{"compound": "hexagonal Ta₂Cr₃Cu", "space_group": "P6₃/mmc, no. 194", "method": "r²SCAN", "volume-normalised absorption cross-section of a small spherical particle in water over 400–700 nm [μm²/μm³]": 10, "volume-normalised absorption cross-section of a small spherical particle in water over 700–1350 nm [μm²/μm³]": 3.6}
{"compound": "cubic MgHfPdPt", "space_group": "F4̄3m, no. 216", "method": "r²SCAN", "ε_1 at 633 nm": -6.4, "ε_2 at 633 nm": 6.3}
{"compound": "orthorhombic SrNi₂Ga₅", "space_group": "Immm, no. 71", "method": "r²SCAN", "volume per atom [Å³ per atom]": 17.2}
{"compound": "monoclinic SrYAlS₄", "space_group": "P2₁/m, no. 11", "method": "r²SCAN", "minimum Al–S interatomic distance [Å]": 2.20, "minimum Y–S interatomic distance [Å]": 2.74, "minimum Sr–S interatomic distance [Å]": 2.89}
{"compound": "orthorhombic Nd₄GeO₈", "space_group": "Pnma, no. 62", "method": "r2SCAN shifted to the HSE06 gap", "refractive index extrapolated to infinite wavelength": 1.95, "ion-clamped dielectric constant": 3.80, "n at 589 nm": 1.98, "Δn(λ → ∞)": 0.047, "optical birefringence at 589 nm": 0.051, "V-number": 42}
{"compound": "tetragonal La₂Pd₄AgSi₃", "space_group": "P4̄m2, no. 115", "method": "r²SCAN", "bulk modulus B [GPa]": 123}
{"compound": "Ta3RhBe8", "space_group": "P3m1", "method": "r²SCAN", "DOS at E_F with SOC [per eV per atom]": 0.34, "cohesive energy including spin-orbit coupling [eV/atom]": 5.21}
{"compound": "Sc3Pd2Cu", "space_group": "P-3m1", "method": "r²SCAN", "unscreened free-carrier plasma energy ħω_p [eV]": 5.31, "minimum unscreened plasma energy over polarizations [eV]": 5.24, "lowest plasmon energy [eV]": 11.64, "localized surface plasmon resonance quality factor −ε_1/ε_2 at 633 nm": 0.84, "solar absorptance of an opaque sample [%]": 38, "visible light transmittance of a 10 nm film [%]": 61}
{"compound": "Co2Rh5Ir2", "space_group": "C2/m", "method": "r²SCAN", "unscreened plasma frequency [eV]": 3.05, "√⟨v_F²⟩ [×10⁵ m/s]": 2.10, "interconnect figure of merit ρλ [×10⁻¹⁶ Ω m²]": 12.2, "minimum plasma frequency [eV]": 2.83, "maximum plasma frequency [eV]": 3.19, "ρλ product along the best axis [×10⁻¹⁶ Ω m²]": 11.3}
{"compound": "MgIr2Si2", "space_group": "I4/mmm", "method": "r²SCAN", "unscreened free-carrier plasma energy ħω_p [eV]": 5.76, "minimum unscreened plasma energy over polarizations [eV]": 3.47, "lowest plasmon energy [eV]": 20.00, "solar absorptance of an opaque sample [%]": 39, "visible light transmittance of a 10 nm film [%]": 22, "width of the hyperbolic frequency range [eV]": 0.00}
{"compound": "monoclinic UBr₃F", "space_group": "C2/m, no. 12", "method": "r2SCAN+rVV10 shifted to the HSE06 gap", "RI at 589 nm (28° from the c axis)": 1.90, "principal refractive index at 589 nm (14° from a)": 1.96, "index of refraction for b-polarized light (589 nm)": 2.03}
{"compound": "CaY4Rh5", "space_group": "P4/mmm", "method": "r²SCAN", "E_form [eV/atom]": -0.78}